Q: What does r²SCANh give for As₇Mg₁₆N₂₄Tc (#6)?
A: The calculated band gap is 1.69 eV.

Task: estimate the HSE06 result for Ba₁₆O₄₀OsTiW₆ (#8).
Answer: calculated band gap 1.85 eV

Q: What does HSE06 give for O₁₁Ta₂Te₂ (#15)?
A: The calculated band gap is 2.96 eV.

In the lab, S2Sn (P-3m1) shows a band gap of 2.28 eV (single crystal, p-type, halogen-free vapor transport, 5% excess sulfur).
Task: estimate the HSE06 result for S₂Sn (#165).
Answer: calculated band gap 2.36 eV

Task: estimate the HSE06 result for Ba2Pb2ZnO7 (P-421m).
Answer: calculated band gap 2.55 eV

Task: estimate the HSE06 result for ordered ZnIn₀.₅Ga₀.₅AlSnN₄ (#7).
Answer: calculated band gap 2.35 eV

Task: estimate the HSE06 result for Ge₄Na₄Pd₃ (#128).
Answer: calculated band gap 0.00 eV

Task: estimate the HSE06 result for ScNiAs (F-43m).
Answer: calculated band gap 0.71 eV